Simulation summary

Al₃Zr₂ (100) surface (Fdd2, orthorhombic), 7.2 Å thick film / hybrid DFT (HSE06) / theoretical bandgap: 0.00 eV
Pt₃VS₈ (P3̄m1, trigonal), Bi(Pt) defect (site 1 of 2), 1 out of 9 / DFT (LDA) / average DOS within approximately ±0.4 eV of the Fermi level: 0.328 states/eV per atom / spin polarization around the Fermi energy: 53.80 % / highest spin magnetic moment among all atomic sites: 1.200 μB